Calculated properties

BaSrF2 [R-3m] | r2SCAN | permittivity at 633 nm (ε1): -0.48 | permittivity at 633 nm (ε2): 3.5
PrCuO2 [R-3m] | r2SCAN | shear modulus: 27.3 GPa | Young's modulus: 75.9 GPa | Poisson ratio: 0.39 | density: 5.55 g/cm³ | hydrostatic bulk modulus: 112 GPa | universal anisotropy index: 4.3
C13H8BrI2NO [P-1] | r2SCAN+rVV10 | nearest neighbours (C–I): 2.09 Å
MgIrPdAl [F-43m] | r2SCAN | states at the Fermi level: 0.33 per eV per atom
LaY2Sb3 [Immm] | r2SCAN+rVV10 | elastic constant (C44): 24.3 GPa | elastic constant (C55): 67.1 GPa | elastic constant (C66): 25.1 GPa
C9H10N2O5 [P-1] | HSE06 | calculated band gap: 4.58 eV
Ca3LaAu4 [Im-3m] | r2SCAN | interband ε2 (0.5 eV): 65 | interband ε2 (0.75 eV): 23 | interband ε2 (1 eV): 13 | interband ε2 (1.25 eV): 7.0 | interband ε2 (1.5 eV): 5.6 | interband ε2 (2 eV): 7.7
Mg6Rh2Cu [P-3m1] | r2SCAN | volume: 16.6 Å³/atom
Cu2MgSiSeS3 [Cm] | r2SCAN + SOC | valence spin splitting: 1 meV | valence spin splitting coefficient α: 0.06 eV Å | conduction spin splitting: 0.00 meV | conduction spin splitting coefficient α: 0.06 eV Å
ZnTcF6 [P-31c] | r2SCAN | hole mass (in the ab plane): 30 m_e
HfTiCSb [P63mc] | r2SCAN (remark: metallic, and in good metals electrons carry most of the heat) | electronic thermal conductivity by Wiedemann Franz at 300 K: 26 W/(m K) | bulk over shear modulus: 2.70 | longitudinal sound speed: 4.90 km/s | transverse sound speed: 2.44 km/s | mean sound speed: 2.74 km/s | Debye temperature: 323 K | minimum lattice thermal conductivity: 0.85 W/(m K)
Na3Pm2TmSe6 [C2/m] | r2SCAN+rVV10 | hole mass (along b): 0.74 m_e | hole mass (along a): 0.75 m_e | hole mass (normal to the ab plane): 1.6 m_e